First-principles data

compound	symmetry	system	functional	remark	result
HfTaB2	P4/mmm	(110) surface, 7.0 Å film	r2SCAN+rVV10	doubtful: it includes the strain energy of another functional's geometry	surface energy σ 2.60 J/m^2
GeS	-	Sb substituting for Ge in a sheet, 12.5% Sb	HSE03	-	calculated largest gap near EF 0.733 eV; calculated E_LUMO − E_HOMO 0.000 eV